Simulation summary

Task: estimate the MS1 result for Pt5Sn [C2/m].
Answer: ΔEf -0.22 eV per atom

Task: estimate the optB88-vdW result for AuCuGaAl [Cmme].
Answer: ΔEf -0.14 eV per atom

Task: estimate the r2SCAN result for Ga2 Nb1 Pd2 Zr1 [Pm].
Answer: calculated band gap Eg 0.00 eV

Q: What does r2SCAN+D3(BJ) give for Ag2 Ca1 Ge1 S4 [I222]?
A: The hole effective mass (harmonic mean over directions) is 0.397 m₀.

Q: What does PBEsol give for Ag1 I2 Li4 N1 [Immm] (remark: without LO-TO splitting)?
A: The highest Γ-point phonon frequency is 633 cm⁻¹.

Q: What does evGW0@PBEsol give for Ge1 N8 Sc6 Zn1 [P-42m]?
A: The calculated lowest direct band-gap energy E_dir is 2.986 eV.

Q: What does r2SCAN+D3(BJ) give for Ge1 N2 Sr1 [I-42d]?
A: The ΔEf is -0.78 eV per atom.

Q: What does HSE06 give for Al1 Hf2 Si2 [Immm]?
A: The electronic DOS in a window of about ±0.2 eV centered on the Fermi energy is 0.348 states/eV per atom.